Ga2Al5 (R-3m) | r²SCAN | lightness in the CIE L*a*b* color space: 99 | colour parameter a*: 0.00 | CIELAB b*: 0.00 | C*: 0.00
(NH4)2SO4 (Pnma) | HSE | calculated Eg^dir: 7.15 eV | calculated Eg^SOC: 7.14 eV
KLiZn2Br6 (C2/c) | r²SCAN+rVV10 | effective hole mass along a direction 17° from the a axis: 2.7 m₀ | hole effective mass at 17 degrees from the direction perpendicular to the ab plane: 7.0 m₀ | hole effective mass along [010]: 31 m₀
Rb2Mg2HF5 (P4/mmm) | r²SCAN | mean atomic volume: 13.4 Å3/atom
NiRhO4 (P2/m) | r²SCAN+U | avg. Bader vol. (Ni): 7.4 Å^3 | avg. Bader vol. (Rh): 10.1 Å^3 | avg. Bader vol. (O): 10.3 Å^3
C7H6O4S3 (P21/c) | r²SCAN+rVV10 | formation energy from the elements: -0.32 eV per atom
CoVTe4 (P2/m) | r²SCAN+rVV10 | formation energy from the elements: -0.26 eV per atom
V3W2Cr4 (P-3m1) | r²SCAN | maximum ρλ over the transport axes: 10.4 ×10⁻¹⁶ Ω m²
Ca2LaPdPt2Sn3 (Amm2) | r²SCAN | minimum palladium–tin bond distance d_min: 2.80 Å | minimum platinum–tin bond distance d_min: 2.82 Å | minimum lanthanum–platinum bond distance d_min: 3.04 Å | minimum calcium–palladium bond distance d_min: 3.06 Å
BaAg2SiTe3S (Cm) | r²SCAN+rVV10 | mean atoms-in-molecules (AIM) charge on Ag: 0.22 e | mean atoms-in-molecules (AIM) charge on Ba: 1.46 e | mean atoms-in-molecules (AIM) charge on Si: 1.47 e | mean atoms-in-molecules (AIM) charge on Te: -0.70 e | mean atoms-in-molecules (AIM) charge on S: -1.26 e
DyZnTl (P63/mmc) | r²SCAN | wavelength of the dip in R(λ): 520 nm | minimum reflectance of the dip: 45 %
K3Cu2Br7 (I4/mmm) | r²SCAN+rVV10 | minimum copper–bromine bond distance d_min: 2.51 Å | minimum potassium–bromine bond distance d_min: 3.24 Å
BiGaO3 (R-3) | r²SCAN+rVV10 | Ga quadrupolar coupling constant CQ (absolute value): 4.80 MHz | max. NQR freq. (Ga): 2.40 MHz | zz component of the O electric-field-gradient tensor in its principal axis system: 7.50 ×10²¹ V/m² | EFG asymmetry (O): 0.86 | O quadrupolar coupling constant CQ (absolute value): 4.64 MHz | max. NQR freq. (O): 1.26 MHz
PbPuBr6 (C2/m) | r²SCAN+rVV10 | μ_0M_s: 0.16 T
Ag3VTe4 (P-43m) | r²SCAN+rVV10 shifted to the HSE06 gap | α_dir(589 nm): 29 per μm | photovoltaic efficiency limit of a 0.5 μm film from direct optical transitions: 20.1 %
Sr4SnRuO8 (P4/mmm) | r²SCAN | mean atoms-in-molecules (AIM) charge on Sr: 1.60 e | mean atoms-in-molecules (AIM) charge on Sn: 2.59 e | mean atoms-in-molecules (AIM) charge on Ru: 1.81 e | mean atoms-in-molecules (AIM) charge on O: -1.35 e
CeAgSb2 (P4/nmm) | r²SCAN+rVV10 | magnitude of the Ce spin magnetic moment with spin-orbit coupling: 0.88 μB
C13H14FNO7S (P21) | r²SCAN+rVV10 shifted to the HSE06 gap | refractive index n along [100] at λ = 589 nm: 1.55 | b-axis refractive index at 589 nm: 1.86 | refractive index n for 589 nm light polarised normal to (001): 1.92
Zr6Pd7Al16 (Fm-3m) | r²SCAN | imaginary dielectric function ε2 (interband only) at 0.5 eV: 41 | imaginary dielectric function ε2 (interband only) at 0.75 eV: 24 | imaginary dielectric function ε2 (interband only) at 1 eV: 23 | imaginary dielectric function ε2 (interband only) at 1.25 eV: 24 | imaginary dielectric function ε2 (interband only) at 1.5 eV: 28 | imaginary dielectric function ε2 (interband only) at 2 eV: 25
Y8Mg2In (C2/m) | r²SCAN | formation energy from the elements: -0.14 eV per atom
C8H14AgNO5S (P-1) | r²SCAN+rVV10 shifted to the HSE06 gap | n (λ = 589 nm, E at 26° to b): 1.62 | index of refraction at 26° to the a-axis for a wavelength of 589 nm: 1.82 | refractive index (589 nm, 4° from c): 1.89
K3Ag3HgBr8 (R-3m) | r²SCAN+rVV10 | avg. Bader vol. (K): 21.3 Å^3 | avg. Bader vol. (Ag): 20.6 Å^3 | avg. Bader vol. (Hg): 21.6 Å^3 | avg. Bader vol. (Br): 36.3 Å^3
CaNi5Si2 (Immm) | r²SCAN | imaginary dielectric function ε2 (interband only) at 0.5 eV: 74 | imaginary dielectric function ε2 (interband only) at 0.75 eV: 56 | imaginary dielectric function ε2 (interband only) at 1 eV: 42 | imaginary dielectric function ε2 (interband only) at 1.25 eV: 31 | imaginary dielectric function ε2 (interband only) at 1.5 eV: 26 | imaginary dielectric function ε2 (interband only) at 2 eV: 17
Pr2SiO4Te (Pbcm) | r²SCAN (remark: 4f levels left out) | pressure coefficient of the band gap dE_g/dP: 9.4 meV/GPa | calculated volume deformation potential of the band gap aV: -1.06 eV | calculated derivative of the smallest direct gap with respect to ln V: -1.06 eV | bulk modulus B: 113 GPa